Simulation summary

β-Si₃N₄(0001) with 6.0 surface NH₂ and 6.0 surface NH species per square nanometre, reaction N-SiH(NMe2)2* + H → N-SiH(NMe2)(NMeCH2)* + H2 (hydrogen abstraction by a radical; following N-H* + SiH(NMe2)3 → N-SiH(NMe2)2* + HNMe2; the grafted Si is bonded to one NH of the surface), 1.50 nm² cell; r²SCAN+rVV10 (remark: not checked against measurements); adsorption energy before reaction (negative if bound): -0.11 eV; reaction energy (from the separated reactants to the separated products): -0.61 eV; reaction energy (from the separated reactants to the adsorbed products, before desorption): -0.65 eV; desorption energy of the gaseous product: 0.03 eV
gaseous SnHF, name: fluorohydridotin; ωB97X-D3(BJ); Hirshfeld charge on the Sn atom: 0.47 e; Hirshfeld charge on the H atom: -0.14 e; Hirshfeld charge on the F atom: -0.33 e
SiO₂ on (001)-oriented Si, Si dangling bond (backed by three Si, a model of the Pb1 centre) with added SH near the interface, 0.7 Å into the Si from interface 2; HISS (remark: one site in one model; the site was built around H, so may be tight; a lower structure may be missing; not checked against measurements); binding energy (positive if bound) relative to a free SH radical (charge 0 before and after): 2.76 eV; binding energy (positive if bound) relative to a free SH radical (Fermi level at the VBM of Si): 2.76 eV; binding energy (positive if bound) relative to a free SH radical (Fermi level at mid-gap of Si): 2.76 eV; binding energy (positive if bound) relative to a free SH radical (Fermi level at the CBM of Si): 2.64 eV
Ga-doped wurtzite Al₀.₆₇Sc₀.₃₃N with Ga on 8.33% of cation sites, (0001) film at -2% biaxial strain, one quasi-random Al28Sc16Ga4N48 cell; DFT-LDA (remark: not checked against measurements); static permittivity perpendicular to c (at fixed strain): 9.78; static permittivity along c (at fixed strain): 12.26
amorphous 4:1:1 indium-gallium-zinc oxide, O atom (bonded to 3 In and 1 Zn; 3.82 Å from the defect) at interstitial H (charge +1; as a hydroxyl; nearest metals Zn at 2.2 Å, Zn at 2.3 Å, In at 2.7 Å, In at 2.7 Å and In at 2.8 Å); r²SCAN (remark: such values missed their lab check; a learned potential made the glass; includes a lasting rearrangement of the glass); quadrupole coupling C_Q of ¹⁷O: 3.88 MHz; field-gradient asymmetry η: 0.24
the reaction CN* → C* + N* on Si-terminated Mo5Si3(110); optB88-vdW//rev-vdW-DF2 (remark: the same calculation in rev-vdW-DF2 missed its lab check); activation barrier from the adsorbed reactant: 2.12 eV
amorphous Ta₂O₅ film surface with an areal OH density of 4.7/nm², reaction [C2H3O2]* + Ru(tmm)(CO)3 → [C2H3O2]Ru(tmm)(CO)2* + CO (Ru(tmm)(CO)3 = tricarbonyl(trimethylenemethane)ruthenium) at a full inhibitor layer of acetic acid (bound by AcOH + OH* → C2H3O2* + H2O; 3.9 per nm²), less one molecule per cell,, 1.27 nm² cell, gas at 10 Pa; transition-state theory on ωB97M-V//r²SCAN+rVV10 (remark: not checked against measurements; one patch of a glass that a learned potential made; the slab has a lower form; with estimated vibrations); Arrhenius activation energy of desorption of the gaseous product (250 °C): 0.15 eV; log10 of the rate constant of desorption of the gaseous product in s⁻¹ (250 °C): 12.8
Ru (space group P6₃/mmc, hexagonal), F trapped at a vacancy, F next to 3 Ru, including the vacancy's formation, F taken from F2 gas; r²SCAN (remark: not checked against measurements); solution energy (without zero-point energy): 1.67 eV; solution energy (with zero-point energy): 1.69 eV
ZrO₂, polar orthorhombic phase (Pca21), (101) film at +2% biaxial strain; r²SCAN+rVV10; mean Bader charge of Zr: 2.69 e; mean Bader charge of O: -1.35 e
Lu-doped wurtzite AlN with Lu on 33.3% of cation sites, (0001) film at -1% biaxial strain, one quasi-random Al32Lu16N48 cell; r²SCAN+rVV10; mean Bader charge of Al: 2.49 e; mean Bader charge of Lu: 1.91 e; mean Bader charge of N: -2.30 e
Ge-doped m-ZrO₂ (P21/c), 6.25 cat% Ge, clamped to the polar phase's (111) plane at +3% biaxial strain, in its own lowest orientation, one quasi-random Zr30Ge2O64 cell; r²SCAN+rVV10; mean Born effective charge of Ge: 4.49 e; mean Born effective charge of Zr: 5.31 e; mean Born effective charge of O: -2.63 e
polar o-phase (Pca21) Hf₀.₅Zr₀.₅O₂ (111) film with 5 layers of metal ions and vacuum on both sides, polar axis c, Hf and Zr in alternate planes, with 1 × (OH⁻ added on the positive face and H⁺ added on the negative face) per 45 Å² cell; one-shot HSE06 on r²SCAN+rVV10 orbitals and geometries (remark: this method missed its lab check; sensitive to the arrangement of H; the k-mesh can miss a band edge); ionisation energy (from the bulk band edge, polarization's positive face): 7.72 eV; ionisation energy (from the bulk band edge, polarization's negative face): 7.17 eV
clean Mo(110) surface, C atom (in C6H14N; bonded to 3 H and C; one of 4 alike) of the adsorbed product of the step SiH3(NiPr2) → SiH3* + NiPr2*, coverage 0.89 per nm²; PBEsol ΔSCF on r²SCAN+rVV10 geometries (remark: not checked against measurements; the product may have lower forms); core-level C 1s binding-energy shift (relative to C bonded to 3 H and C in gaseous SiH3(NiPr2), after adding the adsorbate-free surface's work function): -0.68 eV
Rh2P (space group Fm-3m); rev-vdW-DF2 (remark: not checked against measurements); energy of formation (from solid Rh and black phosphorus): -0.7 eV/atom
α-quartz SiO2 (space group P3221), As on Si's site next to F on O's site, charge -1, spin 1/2, about C1 symmetry, nucleus: F with 1 Si at 1.58 Å, part of the defect, 2.83 Å from the atom with the most spin; r²SCAN on HSE06 geometries (remark: this charge is never the stable one; in a test radical the isotropic part was over 25% off the all-electron value); isotropic ¹⁹F hyperfine coupling a: 178 MHz; axial ¹⁹F hyperfine coupling b (A∥ = a + 2b): 15.1 MHz
substitutional chlorine impurity (Cl_O) in amorphous Ga₂O₃, at an O site originally bonded to Ga at 1.79 Å, Ga at 1.86 Å, Ga at 1.98 Å, Fermi level at the conduction band minimum, against ½Cl2 and ½O2; DD-PBE0 (remark: a learned potential made the glass; not checked against measurements; one site in one model); formation energy (charge +1): 4.09 eV